Compound; Symmetry; Case; Theory; Remark; Theoretical VBM–CBM gap [eV]
tetragonal Tl2HgSiTe4; I-42m; (001) surface, film thickness 7.0 Å; LDA; -; 0.00
tetragonal ZnBr2 (zinc bromide); I-42d; (110) surface, film thickness 10.2 Å; HSE12; -; 4.83
NiCu2; P-3m1; -; PBEsol; -; 0.00
NaCl-type ErS; -; -; PBEsol; not the ground state; 0.00